DFT results

Cs2ClBr (#99), -1% biaxial strain in the (001) plane by PBE0@PBE → calculated minimum direct band gap 6.376 eV